ZnLaO2 (space group P4/mmm)
functional: PBEsol
remark: doubtful: the cell and its end members may not have kept one structure
energy of mixing from ZnO and LaO in the F-43m structure: -216.8 meV/atom